Calculated properties

According to EAM (force field), AuNi in C2/m, no. 12 (-3% equibiaxial strain in (100), other strain components zero) has an energy relative to the unstrained cell of 28.90 meV/atom and a mean in-plane stress, positive in tension of -12.05 GPa.